With HSE06, we obtain for SnF4 (Fdd2, no. 43) a calculated bandgap energy of 5.5 eV.